Calculated properties

Mg diffusion in Cu (bulk); GGA-PBEsol (remark: the same calculation in r2SCAN missed its lab check); relative stability of substitutional Mg (energy above the lowest-energy Mg state there) 0.00 eV; relative stability of the Mg_Cu–V_Cu pair (energy above the most stable Mg state there) 1.09 eV
Mg diffusion along the coincidence interface of Mo(001) with TiN(001), 8:9 coincidence cell, rotation angle 45°, TiN strained by -0.7% and -0.7%; r²SCAN (remark: this method missed its lab check; an idealized interface); relative stability of substitutional Mg (energy above the lowest-energy Mg state there) 0.00 eV; relative stability of the Mg_Mo–V_Mo pair (energy above the most stable Mg state there) 0.49 eV; energy of the Mg interstitial/interstitialcy relative to the lowest-energy Mg configuration there 1.87 eV
Mg diffusion along the coincidence interface of Cu(111) with β-Si3N4(0001), matched at 9:1 surface cells, rotated by 0°, Si3N4 strained by -0.3% and -0.3%; r²SCAN (remark: this method missed its lab check; an idealized interface); relative stability of substitutional Mg (energy above the lowest-energy Mg state there) 0.00 eV; relative stability of the Mg_Cu–V_Cu pair (energy above the most stable Mg state there) 0.21 eV
interface diffusion of Mg along the Rh(111)‖3C-SiC(111) coincidence interface (Si-terminated 3C-SiC), 4:3 coincidence cell, rotation angle 30°, SiC strained by 0.7% and 0.7%; GGA-PBEsol (remark: the same calculation in r2SCAN missed its lab check; an idealized interface); relative stability of substitutional Mg (energy above the lowest-energy Mg state there) 0.00 eV; relative stability of the Mg_Rh–V_Rh pair (energy above the most stable Mg state there) 1.63 eV